DFT results

We ran r2SCAN meta-GGA on Sc2MgIr2 [Immm, no. 71] and found that its avg. Bader charge (Sc) is 1.59 e, its avg. Bader charge (Mg) is 1.52 e and its avg. Bader charge (Ir) is -2.35 e.
When Sc4MoSi3 [I4/mcm] is calculated with r2SCAN meta-GGA, the avg. Bader charge (Sc) is 1.44 e, the avg. Bader charge (Mo) is -0.23 e and the avg. Bader charge (Si) is -1.84 e.
We ran r2SCAN meta-GGA on EuCu2SiS4 [I-42m, no. 121] and found that its avg. Bader charge (Eu) is 1.53 e, its avg. Bader charge (Cu) is 0.51 e, its avg. Bader charge (Si) is 2.69 e and its avg. Bader charge (S) is -1.31 e.
When samarium(III) bromide (SmBr3) [Cmcm, no. 63] is calculated with r2SCAN+rVV10, the avg. Bader charge (Sm) is 2.02 e and the avg. Bader charge (Br) is -0.67 e.
We ran r2SCAN meta-GGA on Mg2Ag5Ga [Pbam, no. 55] and found that its avg. Bader charge (Mg) is 1.58 e, its avg. Bader charge (Ag) is -0.61 e and its avg. Bader charge (Ga) is -0.11 e.
We ran r2SCAN+rVV10 on CsRbGeSe2S [C2/m, no. 12] and found that its avg. Bader charge (Cs) is 0.81 e, its avg. Bader charge (Rb) is 0.82 e, its avg. Bader charge (Ge) is 1.14 e, its avg. Bader charge (Se) is -0.86 e and its avg. Bader charge (S) is -1.05 e.
When KEuBr3 [Cmcm] is calculated with r2SCAN+rVV10, the avg. Bader charge (K) is 0.85 e, the avg. Bader charge (Eu) is 1.53 e and the avg. Bader charge (Br) is -0.79 e.
We ran r2SCAN meta-GGA on CaNiCuZn [R3m, no. 160] and found that its avg. Bader charge (Ca) is 1.38 e, its avg. Bader charge (Ni) is -0.69 e, its avg. Bader charge (Cu) is -0.53 e and its avg. Bader charge (Zn) is -0.16 e.
We ran r2SCAN meta-GGA on HfCrSi [P4/nmm, no. 129] and found that its avg. Bader charge (Hf) is 1.39 e, its avg. Bader charge (Cr) is 0.37 e and its avg. Bader charge (Si) is -1.75 e.
We ran r2SCAN meta-GGA on La6CoRuIn2 [Fm-3m] and found that its avg. Bader charge (La) is 1.07 e, its avg. Bader charge (Co) is -1.29 e, its avg. Bader charge (Ru) is -1.48 e and its avg. Bader charge (In) is -1.83 e.
When Ba3AgZn3 [C2/m, no. 12] is calculated with r2SCAN meta-GGA, the avg. Bader charge (Ba) is 1.07 e, the avg. Bader charge (Ag) is -0.87 e and the avg. Bader charge (Zn) is -0.78 e.
When Li2AgMnBr6 [P1, no. 1] is calculated with r2SCAN+U+rVV10, the avg. Bader charge (Li) is 0.91 e, the avg. Bader charge (Ag) is 0.64 e, the avg. Bader charge (Mn) is 1.38 e and the avg. Bader charge (Br) is -0.64 e.
When U2Pd2In [P4/mbm] is calculated with r2SCAN meta-GGA, the avg. Bader charge (U) is 1.42 e, the avg. Bader charge (Pd) is -1.23 e and the avg. Bader charge (In) is -0.37 e.
We ran r2SCAN+rVV10 on C36H38 [P-1, no. 2] and found that its avg. Bader charge (C) is -0.01 e and its avg. Bader charge (H) is 0.01 e.
When Ti6SnBi [Amm2, no. 38] is calculated with r2SCAN meta-GGA, the avg. Bader charge (Ti) is 0.55 e, the avg. Bader charge (Sn) is -1.70 e and the avg. Bader charge (Bi) is -1.59 e.
We ran r2SCAN meta-GGA on YAu2Zn9 [I4_1/amd, no. 141] and found that its avg. Bader charge (Y) is 1.70 e, its avg. Bader charge (Au) is -1.07 e and its avg. Bader charge (Zn) is 0.05 e.
When C13H14MnNO3 [C2] is calculated with r2SCAN+rVV10, the avg. Bader charge (N) is -1.27 e, the avg. Bader charge (H) is 0.07 e, the avg. Bader charge (Mn) is 1.03 e, the avg. Bader charge (C) is 0.22 e and the avg. Bader charge (O) is -1.24 e.
When BaLaNiO4 [I4mm, no. 107] is calculated with r2SCAN+U, the avg. Bader charge (Ba) is 1.53 e, the avg. Bader charge (La) is 2.11 e, the avg. Bader charge (Ni) is 1.39 e and the avg. Bader charge (O) is -1.26 e.
We ran r2SCAN+rVV10 on C13H10Br2N2O [C2/c] and found that its avg. Bader charge (C) is 0.19 e, its avg. Bader charge (H) is 0.16 e, its avg. Bader charge (O) is -1.29 e, its avg. Bader charge (N) is -1.33 e and its avg. Bader charge (Br) is -0.09 e.
When Li4Ca3Si2N6 [C2/m, no. 12] is calculated with r2SCAN meta-GGA, the avg. Bader charge (Li) is 0.86 e, the avg. Bader charge (Ca) is 1.47 e, the avg. Bader charge (Si) is 3.09 e and the avg. Bader charge (N) is -2.34 e.
When Hf3PTe3 [I4_132, no. 214] is calculated with r2SCAN meta-GGA, the avg. Bader charge (Hf) is 1.69 e, the avg. Bader charge (P) is -2.06 e and the avg. Bader charge (Te) is -1.00 e.
When LiCrUSe4 [Imma, no. 74] is calculated with r2SCAN meta-GGA, the avg. Bader charge (Li) is 0.89 e, the avg. Bader charge (Cr) is 1.28 e, the avg. Bader charge (U) is 1.99 e and the avg. Bader charge (Se) is -1.04 e.
We ran r2SCAN meta-GGA on Mn4Ni15In [P4/mmm, no. 123] and found that its avg. Bader charge (Mn) is 0.68 e, its avg. Bader charge (Ni) is -0.22 e and its avg. Bader charge (In) is 0.53 e.
When K3Pt2S4 [Cmcm, no. 63] is calculated with r2SCAN+rVV10, the avg. Bader charge (K) is 0.82 e, the avg. Bader charge (Pt) is 0.17 e and the avg. Bader charge (S) is -0.70 e.
We ran r2SCAN meta-GGA on YMg3Rh4 [P4/mmm, no. 123] and found that its avg. Bader charge (Y) is 1.56 e, its avg. Bader charge (Mg) is 1.58 e and its avg. Bader charge (Rh) is -1.57 e.
When C8H12BrN3O3S [P2_1, no. 4] is calculated with r2SCAN+rVV10, the avg. Bader charge (C) is 0.67 e, the avg. Bader charge (H) is 0.24 e, the avg. Bader charge (O) is -1.18 e, the avg. Bader charge (N) is -1.31 e, the avg. Bader charge (S) is 0.02 e and the avg. Bader charge (Br) is -0.74 e.
We ran r2SCAN+U on CuMnTeO6 [Pc, no. 7] and found that its avg. Bader charge (Cu) is 1.36 e, its avg. Bader charge (Mn) is 2.06 e, its avg. Bader charge (Te) is 3.43 e and its avg. Bader charge (O) is -1.14 e.
We ran r2SCAN meta-GGA on Mg4Pd2In3 [C2/m, no. 12] and found that its avg. Bader charge (Mg) is 1.51 e, its avg. Bader charge (Pd) is -1.88 e and its avg. Bader charge (In) is -0.76 e.
When ordered BaTe0.25S0.75 [Cmmm, no. 65] is calculated with r2SCAN+rVV10, the avg. Bader charge (Ba) is 1.45 e, the avg. Bader charge (Te) is -1.37 e and the avg. Bader charge (S) is -1.47 e.
When CuCoFeF6 [P4_2nm, no. 102] is calculated with r2SCAN+U, the avg. Bader charge (Cu) is 1.36 e, the avg. Bader charge (Co) is 1.56 e, the avg. Bader charge (Fe) is 1.70 e and the avg. Bader charge (F) is -0.77 e.
We ran r2SCAN meta-GGA on Fr2Tl3Pb [C2/c] and found that its avg. Bader charge (Fr) is 0.67 e, its avg. Bader charge (Tl) is -0.31 e and its avg. Bader charge (Pb) is -0.42 e.
We ran r2SCAN+rVV10 on CuZnTe2 [R3m, no. 160] and found that its avg. Bader charge (Cu) is 0.23 e, its avg. Bader charge (Zn) is 0.54 e and its avg. Bader charge (Te) is -0.39 e.